amorphous indium-gallium oxide (3:1 In:Ga), In atom (bonded to 6 O; 3.02 Å from the defect) at interstitial H (charge -1; as H on metal; nearest metals Ga at 1.5 Å, Ga at 3.0 Å, In at 3.0 Å, Ga at 3.1 Å and Ga at 3.2 Å) / r2SCAN (remark: such values missed their lab check, which had only other elements; a learned potential made the glass; usually not the lowest form at this charge) / quadrupole coupling C_Q of ¹¹⁵In: -213 MHz / field-gradient asymmetry η: 0.59